Simulation summary

Compound, Space group, Case, Theory, Remark, Result, measured
Ca3GeN3, R-3, -, r2SCAN+rVV10, -, K_0 86 GPa, -
Ca2Ag12Ga5, R-3m, (11-20) surface, RPBE, relaxed again to a volume 8% larger than its try's, RPBE-calculated nitrogen adsorption energy ΔE_N* 0.32 eV, -
CuBe₂GaS₄, "I-42m, #121", -, HSE06, -, calculated minimum direct band gap 3.57 eV; bandgap calculated with spin–orbit coupling (SOC) 3.40 eV, -
TmCo₆Si₄, "P-6m2, #187", (11-21) surface plane, r2SCAN, -, work function 4.42 eV, -
MgZr₂O₅, "Cmcm, #63", -, "r2SCAN+U, scaled to measurement", -, E_em(Mn²⁺) from r²SCAN+U 1.88 eV, -
Cs₁₆Ag₇SrNd₈Br₄₈, "Fm-3m, #225", -, HSEsol, -, crystal density 4.47 g/cm^3; formation energy with respect to competing phases 59 meV per atom, -
Cr4Al, I4/m, -, r2SCAN, -, atomic volume 13.2 Å³/atom, -
Na5Zr2F13, C2/m, -, r2SCAN+rVV10, -, shear modulus G 25 GPa; modulus of elasticity in tension 64 GPa, -
Lu6WO12, R-3, -, r2SCAN, -, crystal density 9.67 g/cm^3; formation energy with respect to competing phases -9 meV per atom; cohesive energy 7.13 eV per atom, -
LuMgCrS₄, "Imma, #74", -, r2SCAN, -, formation energy -1.65 eV per atom, -
ordered CuIn₀.₅Al₀.₅Te₀.₅S₁.₅, "P1, #1", -, a search for surface states (r2SCAN), may differ on a face or cut of like energy, calculated energy depth to which empty surface states extend into the bandgap 0.00 eV; calculated in-gap extent of occupied surface states above the bulk VBM 0.00 eV; calculated portion of the bandgap spanned by surface states 0.00 eV, -
NaSr₅Ge₅N₂, "Pmmn, #59", -, r2SCAN, -, atomic volume 24.9 Å³/atom, -
Nb₃SeI₃Cl₄, "P3m1, #156", -, rev-vdW-DF2, -, crystal density 5.01 g/cm^3; formation energy with respect to competing phases 33 meV per atom, -
Ca₃TeO₆, "R-3, #148", (11-20) surface plane, r2SCAN+rVV10, from the mean of two faces 0.8 eV apart; about 1.5 eV less on a face of like energy, electron affinity E_ea calculated with a semilocal XC functional 1.71 eV; semilocal ionisation potential IP = E_vac − E_V 5.60 eV, -
chalcopyrite BeSnAs₂, -, -, "the study of doping limits (r2SCAN+rVV10, against HSE06's band edges)", -, n-type doping limit below the CBM 0.12 eV; p-type Fermi-level pinning energy above the valence-band maximum -0.40 eV, -
1T-TaTe₂, "P-3m1, #164", -, r2SCAN+D4, -, crystal density 8.70 g/cm^3; DOS(E_F) 0.60 per eV per atom, TaTe2 (C2/m): density 9.4 g/cm³
Ba3MgTl, Cmcm, -, r2SCAN+rVV10, -, shear modulus G 10 GPa; modulus of elasticity in tension 26 GPa, -
LaPtSn₂, "Cmcm, #63", -, r2SCAN+rVV10, -, crystal density 9.47 g/cm^3; formation energy with respect to competing phases 15 meV per atom; cohesive energy 5.28 eV per atom; DOS(E_F) 0.38 per eV per atom, -
Ca₄CuGa₃, "Pmm2, #25", -, r2SCANh, -, crystal density 3.50 g/cm^3; formation energy with respect to competing phases 26 meV per atom, -
ordered AlSb₀.₅As₀.₅, "I-42d, #122", -, DD-RSH-CAM with spin-orbit coupling, -, calculated VBM–CBM gap 1.77 eV, -
Sr2La2O5, Cmcm, (130) surface, the study of adsorption in HSE06+D4 (starting from r2SCAN's structures), -, adsorption energy ΔE_F calculated with HSE06+D4 0.181 eV, -
TmAcO3, Pnma, -, r2SCAN, 4f levels left out, calculated minimum direct band gap 5.17 eV, -
Nb₂Te, "C2/m, #12", -, r2SCAN+rVV10, -, atomic volume 20.9 Å³/atom, -
SnSeS₂, "P2₁/m, #11", -, r2SCAN+rVV10, -, atomic volume 26.1 Å³/atom, -